DFT results

1T-PtSe2 [P-3m1], +1% uniaxial strain along [0001]
functional: rev-vdW-DF2
lowest optical phonon at the zone centre (negative if imaginary): 163.4 cm⁻¹

BiSbSeTe2, sheet, +1.5% biaxial strain in its plane
functional: GGA-PBEsol
lowest optical phonon at the zone centre (negative if imaginary): 42.29 cm⁻¹

palladium disulfide (PdS$_2$) [No. 205], same cell size and shape as PdSe$_2$
functional: GGA-PBEsol
lowest optical phonon at the zone centre (negative if imaginary): 77.68 cm⁻¹

NaLiSe2 [P63/mmc]
functional: LDA
lowest optical phonon at the zone centre (negative if imaginary): 12.44 cm⁻¹

Fe3Mn [R-3m]
functional: MACE-MPA-0 (machine-learned potential)
lowest optical phonon at the zone centre (negative if imaginary): 103.3 cm⁻¹

zinc-blende boron monophosphide [No. 216], uniaxial strain ε = +1.5% along [111]
functional: PET-OMat-S (machine-learned potential)
lowest optical phonon at the zone centre (negative if imaginary): 780.2 cm⁻¹

lanthanum lutetium oxide (LaLuO$_3$) [No. 167]
functional: LDA
lowest optical phonon at the zone centre (negative if imaginary): -122.7 cm⁻¹

Pb$_2$HgSe$_3$ [No. 164]
functional: LDA
lowest optical phonon at the zone centre (negative if imaginary): 48.41 cm⁻¹

cubic AuYNa2F6 [Fm-3m]
functional: revPBE
lowest optical phonon at the zone centre (negative if imaginary): -153.3 cm⁻¹

CrB [Cmcm], -1% uniaxial strain along [010]
functional: r²SCAN
lowest optical phonon at the zone centre (negative if imaginary): 293.5 cm⁻¹

RbMgInP$_2$ [No. 115]
functional: PET-MAD-S 1.6 (machine-learned potential)
lowest optical phonon at the zone centre (negative if imaginary): 63.29 cm⁻¹

CeIrAs [No. 194]
functional: PET-OMat-S (machine-learned potential)
lowest optical phonon at the zone centre (negative if imaginary): -28.53 cm⁻¹

ScIrAs [No. 189]
functional: PET-MAD-S 1.6 (machine-learned potential)
lowest optical phonon at the zone centre (negative if imaginary): 46.43 cm⁻¹

Cd$_2$Zn$_2$Se$_2$TeS [No. 156]
functional: Stillinger-Weber (force field)
lowest optical phonon at the zone centre (negative if imaginary): 48.14 cm⁻¹

CPb$_2$O$_6$ [No. 5]
functional: MACE-MPA-0+D3(BJ) (machine-learned potential)
lowest optical phonon at the zone centre (negative if imaginary): 54.71 cm⁻¹

beta1-NiZn, uniaxial strain ε = -0.5% along [110]
functional: optB88-vdW
lowest optical phonon at the zone centre (negative if imaginary): 203.3 cm⁻¹